Simulation summary

cubic In2O3, nitrogen atom occupying an oxygen lattice site complexed with a gallium atom occupying an indium lattice site, charge 0, spin 1/2, on the In site with 6 O at a mean 2.19 Å, about C1 symmetry, nucleus: In with 5 O at 2.15 to 2.23 Å and 1 N at 2.18 Å, 2.18 Å from the atom with the most spin
functional: DD-PBE0 on HSE06 geometries
remark: the sign means little, as η is near 1
indium-115 quadrupole coupling constant eQV_zz/h: 137 MHz

wurtzite ZnO (P63mc), Ag on Zn's site next to In on Zn's site, charge +1, spin 1/2, about C1 symmetry, nucleus: In with 4 O at 2.01 to 2.06 Å, part of the defect, 3.55 Å from the atom with the most spin
functional: DD-PBE0 on HSE06 geometries
indium-115 quadrupole coupling constant eQV_zz/h: -95.1 MHz
Voronoi spin population of the atom: 0.000 electrons

hexagonal GaN, indium atom occupying a gallium lattice site complexed with an iron atom occupying a gallium lattice site, charge 0, spin 5/2, about Cs symmetry, nucleus: In with 4 N at 2.10 to 2.11 Å, part of the defect, 3.21 Å from the atom with the most spin
functional: DFT-HSE06
indium-115 quadrupole coupling constant eQV_zz/h: 26.1 MHz
quadrupole asymmetry parameter: 0.72
Voronoi spin population of the atom: 0.008 electrons
N_s↑ − N_s↓ in the atom's PAW sphere: 0.001 electrons
site-projected net spin of p character (PAW sphere): 0.005 electrons
d-projected spin magnetization within the atom's PAW sphere: 0.003 electrons

monoclinic HfO2 (P21/c), In on Hf's site next to Ti on Hf's site, charge 0, spin 1/2, about C1 symmetry, nucleus: In with 7 O at 2.10 to 2.40 Å, part of the defect, 2.34 Å from the atom with the most spin
functional: r2SCAN on HSE06 geometries
remark: a lower, rearranged state exists
indium-115 quadrupole coupling constant eQV_zz/h: 120 MHz
Voronoi spin population of the atom: -0.003 electrons